Simulation summary

compound	case	functional	remark	EB(F 1s) (adsorbate-free surface E_vac = 0, calibrated to one experimental line) [eV]
F–Si(100)(2×1) with one Si–F bond per dimer atom	surface F atom (bonded to Si, and to Ta of the adsorbate; 0.1 Å above the adsorbate-free surface's top heavy atom) beside intact adsorbed TaCl5, surface coverage 0.85 nm⁻²	r2SCAN ΔSCF on r2SCAN+rVV10 geometries	its lab check passed, but had no case like this	692.68